First-principles data

## Rb6Au2I3Cl (C2/m)
r²SCAN+rVV10 results
volume: 43 Å³/atom

## Sr2MgGa (Fm-3m)
r²SCAN results
volume: 32 Å³/atom